Simulation summary

Within an independent-particle absorption spectrum (r2SCAN+rVV10, shifted to HSE06's gap), monoclinic Li$_{2}$S$_{4}$SiZn (space group Pc) (gap: HSE06, wavelength: 1030, thickness: 500) is found to have a calculated blueshift of the optical absorption onset from the electronic band gap of 0.36 eV, a polarization-dependent absorption edge shift of 0.11 eV, an α(1030 nm) of 0.00 per μm, a theoretical maximum solar cell efficiency for a film 500 nm thick of 0.0 %, a RI at 1030 nm of 2.13 and a birefringence at a wavelength of 1030 nm of 0.019.

ilmenite-type CuO$_{3}$V (space group R-3) (gap: HSE06, wavelength: 589, thickness: 500) was studied in an independent-particle absorption spectrum (r2SCAN, shifted to HSE06's gap), where its calculated blueshift of the optical absorption onset from the electronic band gap equals 0.03 eV, its polarization-dependent absorption edge shift equals 0.06 eV, its α(589 nm) equals 72.30 per μm, its theoretical maximum solar cell efficiency for a film 500 nm thick equals 31.1 %, its RI at 589 nm equals 3.97 and its birefringence at a wavelength of 589 nm equals 0.321.

Within an independent-particle absorption spectrum (r2SCAN+U, shifted to HSE06's gap), tetragonal CoLi$_{2}$O$_{4}$Si (space group I-42m) (gap: HSE06, wavelength: 589, thickness: 500) is found to have a calculated blueshift of the optical absorption onset from the electronic band gap of 0.17 eV, a polarization-dependent absorption edge shift of 0.50 eV, an α(589 nm) of 0.00 per μm, a theoretical maximum solar cell efficiency for a film 500 nm thick of 0.0 %, a RI at 589 nm of 1.72 and a birefringence at a wavelength of 589 nm of 0.037.

Within an independent-particle absorption spectrum (r2SCAN, shifted to HSE06's gap), monoclinic F$_{2}$LiLuO (space group P2$_{1}$/c) (gap: HSE06, wavelength: 589, thickness: 500) is found to have a calculated blueshift of the optical absorption onset from the electronic band gap of 0.39 eV, a polarization-dependent absorption edge shift of 1.28 eV, an α(589 nm) of 0.00 per μm, a theoretical maximum solar cell efficiency for a film 500 nm thick of 0.0 %, a RI at 589 nm of 1.67 and a birefringence at a wavelength of 589 nm of 0.045.